DFT results

Formula & Case & Functional & Remark & ¹¹⁵In C_Q [MHz] & EFG asymmetry parameter η \\
\hline
reduced-density amorphous InGaZnO₄ (ρ = 4.75 g cm⁻³) & In atom (bonded to 6 O at 2.03 to 2.28 Å), defect-free, melt-quenched sample 7 & DFT (r2SCAN) & such values missed their lab check, which had only other elements; a learned potential made the glass & -165 & 0.68 \\